lead dibromide (PbBr2), 2D slab by PET-OMat-S (machine-learned potential) → lowest optical phonon at the zone centre (negative if imaginary) 57.87 cm⁻¹
GaAl2AsSb2 (No. 44), under 1.5 GPa by DFT (r2SCAN) → lowest optical phonon at the zone centre (negative if imaginary) 67.56 cm⁻¹
HgZnSe2 (No. 156) by PET-MAD-S 1.6 (machine-learned potential) → lowest optical phonon at the zone centre (negative if imaginary) 32.57 cm⁻¹
Al3B3N5Sb (No. 8) by PET-MAD-S 1.6 (machine-learned potential) → lowest optical phonon at the zone centre (negative if imaginary) -102.6 cm⁻¹